## Pd7As (space group Fm-3m)
r2SCAN results
states at the Fermi level: 1.27 per eV per atom

## SrLa2Ni (space group R3m)
r2SCAN results
states at the Fermi level: 0.96 per eV per atom

## Ag1 Ni12 Sb3 (space group P4/mmm, No. 123)
r2SCAN results
states at the Fermi level: 0.49 per eV per atom

## Nb2 Ru1 V3 (space group R-3m, No. 166)
r2SCAN results
states at the Fermi level: 0.72 per eV per atom